Task: estimate the binary-encounter-Bethe (BEB) theory on G0W0 levels//ωB97X-D3(BJ) result for gaseous CoFCl(tmeda) (name: chlorofluoro(tetramethylethylenediamine)cobalt) (remark: not checked against measurements).
Answer: total electron-impact ionization cross section at 70 eV 28.9 Å², total electron-impact ionization cross section at 100 eV 29.0 Å², total electron-impact ionization cross section at 200 eV 24.3 Å², total electron-impact ionization cross section at 500 eV 14.9 Å² and total electron-impact ionization cross section at 1000 eV 9.24 Å²

Q: What does hybrid DFT (HSE06) give for a pair made of the lanthanum vacancy and a fluorine substitutional on oxygen in rhombohedral perovskite LaAlO3 (ground-state configuration in each charge state) (remark: rough, as the host's stress is far from linear; not checked against measurements)?
A: The change in formation energy at a hydrostatic volume change of -1.5% (charge -2, Fermi level at the valence band top) is -14 meV, the change in formation energy at a hydrostatic volume change of +1.5% (charge -2, Fermi level at the valence band top) is 6 meV, the change in formation energy at +2% biaxial strain in the (001) plane (charge -2, Fermi level at the valence band top) is -101 meV and the change in formation energy at -1% strain under uniaxial stress along [100] in the most favourable orientation (charge -2, Fermi level at the valence band top) is -172 meV.

Q: What does rev-vdW-DF2 give for the reaction TiCpCl3* + SiI3* → TiCpCl2* + SiClI3* on Si/Ti-terminated Ti5Si3(0001) (remark: this method missed its lab check; the program warned about an electronic state; the path may rise further; a much lower path may exist; only an estimate, as no saddle converged; further bonds break past the saddle)?
A: The activation barrier from the separately adsorbed reactants is 1.92 eV.

Task: estimate the DFT (r2SCAN) result for interstitial B in beta-Si3N4 [P63/m].
Answer: Bader charge of the B atom (defect charge -4) -2.55 e

Q: What does HSE06 on r²SCAN geometries give for interstitial F at the P core of the 30° Shockley partial in InP [F-43m] (Burgers vector 1/6⟨112⟩, line along ⟨110⟩, glide plane (111), core structure: glide set, with its core atoms paired along the line, one defect per 16.7 Å of line) (remark: the same calculation in r2SCAN missed its lab check in Si; includes the potential of a charged line, which depends on the cell)?
A: The binding energy to the dislocation (positive if they attract, charge -1) is 0.80 eV.

Task: estimate the r²SCAN+rVV10 result for antipolar Pbca-Hf0.5Zr0.5O2 with 3.12% of the host cations replaced by zinc and 1.56% of the oxygen sites left vacant to compensate (epitaxial constraint: polar phase (111), biaxial strain 0%, orientation of lowest energy for this phase, 1 SQS, Zr16Hf15ZnO63).
Answer: effective coordination number of O 3.4 and mean bond length of O 2.139 Å

Task: estimate the PBEsol on HSE06 geometries result for F on O's site next to Ti on Hf's site in monoclinic HfO2 [P21/c] (charge -1, spin 1, on the O site with 3 Hf at a mean 2.08 Å, about C1 symmetry, nucleus: O with 3 Hf at 2.09 to 2.18 Å and 1 Ti at 2.21 Å, 2.21 Å from the atom with the most spin).
Answer: isotropic ¹⁷O hyperfine coupling a 2.77 MHz, axial ¹⁷O hyperfine coupling b (A∥ = a + 2b) 0.84 MHz, quadrupole coupling eQVzz/h of ¹⁷O -0.93 MHz and net spin on the atom (in its Voronoi cell) 0.038 electrons

Task: estimate the PBEsol + defect scattering theory result for an added Al atom in CuAl [C2/m] (on the Cu sublattice, displacing the host Cu, monoclinic cell with β = 125°) (remark: not checked against measurements; less reliable, as a host atom has left its site).
Answer: residual resistivity in the dilute limit (averaged over directions) 6.40 μΩ cm per at.%

Q: What does HSE06 on r²SCAN+rVV10 geometries give for t-phase HfO2 (space group P42/nmc) with 6.25 cation% Y and 6.25 cation% Ta (epitaxial constraint: polar phase (001), biaxial strain 0%, orientation of lowest energy for this phase, 1 SQS, Hf28Y2Ta2O64) (remark: not checked against measurements; the tetragonal cell is distorted, and is tetragonal only on average)?
A: The highest filled level relative to the polar Pca21 film's (aligned at the anions) is -0.08 eV and the lowest empty level relative to the polar Pca21 film's (aligned at the anions) is 0.07 eV.

Q: What does hybrid DFT (HSE06) give for vacant O site near the boundary between non-crystalline La2O3 and non-crystalline SiO2 (d = 2.4 Å from interface 1 into a-La2O3, local coordination 3 × La) (remark: one site in one model; the glass itself may hold the carrier; this method missed its lab check; includes rebonding)?
A: The vertical level above valence band of amorphous La2O3 (charge 0 to -1) is 4.91 eV, the relaxation energy after the vertical transition (charge 0 to -1) is 0.59 eV, the vertical level above valence band of amorphous La2O3 (charge -1 to 0) is 3.62 eV, the relaxation energy after the vertical transition (charge -1 to 0) is 0.70 eV and the mass-weighted displacement ΔQ between the charge states (0/-1) is 6.0 amu^½ Å.

Task: estimate the hybrid DFT (HSE06) result for a pair made of a lattice vacancy and a substitutional aluminum dopant in diamond (C) (charge -1, spin 1, about D3d symmetry, nucleus: Al with 6 C at 2.02 Å, part of the defect, 2.02 Å from the atom with the most spin) (remark: the isotropic part lacks core polarization).
Answer: isotropic ²⁷Al hyperfine coupling a -84.1 MHz and axial ²⁷Al hyperfine coupling b (A∥ = a + 2b) 1.62 MHz

Q: What does HISS + one-dimensional multiphonon theory with HSE06 coupling give for C on O's site in monoclinic ZrO2 [P21/c] (on the O site with 4 Zr neighbours at a mean 2.21 Å, net spin 0 μB at charge 0 and 1 μB at charge -1, in a metastable form at charge 0) (remark: one charge is never the lowest (negative U); a lower electronic state was found; the carrier changes its orbital on the way; one vibration describes it poorly; from an extrapolated curve; such values missed their lab check badly, and real capture can be far faster)?
A: The direct multiphonon capture cross-section at 300 K (electron capture at charge 0) is 4.2e-17 cm².

Task: estimate the rev-vdW-DF2 result for CH3OH(ads) → CH2OH(ads) + H(ads) on Ru(0001) at a F precoverage of 11.8 nm⁻² (1.02 nm² surface supercell) (remark: the barrier may be too high, as the path starts above the reactants' lowest state).
Answer: C-H distance in the transition state (breaking bond) 1.73 Å, magnitude of the transition state's imaginary frequency (rigid slab) 657 cm-1, net Bader charge on the adsorbate in the transition state 0.19 e and zero-point correction to the forward barrier -0.17 eV

Task: estimate the DFT (r2SCAN) result for a Ga atom (bonded to 5 O; 2.81 Å from the defect) at an O vacancy (charge +2; the missing O was bonded to 1 In and 2 Ga; nearest metals Ga at 2.6 Å, In at 2.6 Å, Ga at 2.8 Å, Ga at 3.0 Å and Ga at 3.2 Å) in a-InGaZnO (In:Ga:Zn = 1:4:1) (remark: not checked against measurements; a learned potential made the glass; without the cell's charged background, about 0.2 eV higher per unit of positive charge; with the core hole its sign may differ).
Answer: initial-state Ga 1s binding-energy shift (relative to its element's mean in the defect-free film) 0.23 eV and initial-state Ga 1s binding-energy shift (relative to the same atom without the defect) 0.27 eV

Q: What does rev-vdW-DF2 give for an ordered monolayer of the amine C4H11N (R-NH2 → RNH2*, R = butyl) on alpha-phase Al2O3 with a clean exposed (1-102) plane (molecular coverage 2.74 nm⁻², 2 per periodic cell) (remark: not checked against measurements)?
A: The reaction energy per molecule (from the uncoated surface and the gas, negative if favourable) is -2.05 eV and the reaction energy per area (from the uncoated surface and the gas, negative if favourable) is -5.6 eV/nm².

Task: estimate the DFT (r2SCAN) result for diffusion of the pair of substitutional Al and a vacancy on Ti sites along the Σ5 (001) twist grain boundary in rock-salt TiN (remark: not checked against measurements).
Answer: segregation energy from the same defect in bulk TiN (negative if bound) -1.18 eV

Task: estimate the DFT (PBEsol) result for GaN, layered hexagonal, buckling suppressed by constraint, cation-site dopants Zn (8.33%) and Hf (8.33%) (epitaxially strained to the (0001) plane of the wurtzite phase at 0% biaxial strain, single Ga40Zn4Hf4N48 SQS) (remark: not checked against measurements).
Answer: energy relative to the wurtzite film 428.3 meV per formula unit

Q: What does DD-PBE0 on HSE06 geometries give for a platinum substitutional on gallium in zinc blende GaAs (charge 0, spin 3/2, about Td symmetry, nucleus: As with 4 Ga at 2.45 to 2.46 Å, 6.18 Å from the atom with the most spin, mean of 12 alike) (remark: the ground state is unsure)?
A: The quadrupole coupling eQVzz/h of ⁷⁵As is 5.79 MHz and the net spin on the atom (in its Voronoi cell) is 0.032 electrons.

Q: What does r²SCAN with HSE06 band edges give for an yttrium substitutional on carbon in Si2CN4 [Aea2] (remark: an unsure finite-size correction; less sure for a partly filled d or f shell; the host's gap may be too narrow; this method missed its lab check)?
A: The transition level above valence band (+3/+2) is 1.09 eV and the transition level below conduction band (+3/+2) is 4.68 eV.

Q: What does harmonic transition-state theory on optB88-vdW//rev-vdW-DF2 give for the reaction Al(CH3)F* → Al(CH3)* + F* on Pt(111) (remark: the same calculation in rev-vdW-DF2 missed its lab check on barriers; a bond is so stretched that an adsorbate may be little more than its pieces)?
A: The log10 of the forward rate constant in s⁻¹ (200 °C) is -7.5, the log10 of the forward rate constant in s⁻¹ (300 °C) is -3.8 and the log10 of the forward rate constant in s⁻¹ (400 °C) is -1.2.

Q: What does r²SCAN-D4//ωB97X-D3(BJ) give for gaseous CuF(hfac)⁺ (triplet, cation of: fluoro(hexafluoroacetylacetonato)copper) (remark: the singlet is spin-contaminated, so the true gap is probably about twice this; a ground state's spin is unsure)?
A: The electronic energy of the singlet relative to the triplet is 0.08 eV.

Task: estimate the PBEsol ΔSCF on r²SCAN+rVV10 geometries result for a surface Al atom (bonded to 3 N, and to N of the adsorbate; level with the adsorbate-free surface's top heavy atom; one of 2 alike) beside the adsorbed product of the step N2H4 → NHNH2* + H* (N2H4 dissociates at a bond to H) on clean AlN(10-10) (adsorbed at a surface density of 1.08 × 10¹⁴ per cm²) (remark: its lab check passed, but had no case like this; its calibration, in a metal, may not carry over; the product may have lower forms).
Answer: core-level Al 2p3/2 binding energy (from the vacuum level of the adsorbate-free surface, calibrated to one measured line) 77.76 eV

Task: estimate the HSE06 on r²SCAN+rVV10 geometries result for antipolar Pbca Hf0.5Zr0.5O2 co-doped with 6.25% La and 6.25% Gd on the cation sublattice and charge-compensated by 3.12% vacancies on the O sublattice (zero stress, one Hf14Zr14La2Gd2O62 special quasirandom structure (SQS)) (remark: not checked against measurements; 4f levels left out).
Answer: highest filled level relative to the polar Pca21 phase's (aligned at the anions) -0.03 eV and lowest empty level relative to the polar Pca21 phase's (aligned at the anions) -0.09 eV

Task: estimate the RPBE on rescaled r²SCAN geometries result for C trapped at a vacancy of Nb in NbN [P-6m2] (1-fold N-coordinated C, matrix N moved away from the lattice positions) (remark: not checked against measurements).
Answer: binding energy of interstitial C to the vacancy (positive if they attract, without zero-point energy) 1.97 eV and binding energy of interstitial C to the vacancy (positive if they attract, with zero-point energy from r2SCAN) 1.98 eV